DFT results

* CrZnF<sub>6</sub> [R-3]: r2SCAN+SOC orbital moments (spins along c, Cr) -0.023 μB, orbital moments (spins along a, Cr) -0.047 μB